First-principles data

At the transition-state theory on optB88-vdW//r²SCAN+rVV10 (no better than guessing on published processes) level, the initial uptake of tris(dimethylamino)silane after the inhibitor aniline (100 Pa; a layer with a one-molecule gap in each cell wherever it stays) on bare W(110) versus amorphous SiO2 with 4.1 OH per nm² (precursor at 10 Pa) (remark: r2SCAN+rVV10 missed its lab check on sticking probabilities; first steps on ideal surfaces, not a film's selectivity; one patch of a glass that a learned potential made; the slab has a lower form; this approach missed its lab check on selectivity; uptake on W(110) is rough) shows a log10 uptake rate on W(110) minus log10 uptake rate on SiO₂ at 150 °C of 0.2, a log10 uptake rate on W(110) minus log10 uptake rate on SiO₂ at 250 °C of 1.2 and a log10 uptake rate on W(110) minus log10 uptake rate on SiO₂ at 350 °C of 2.2.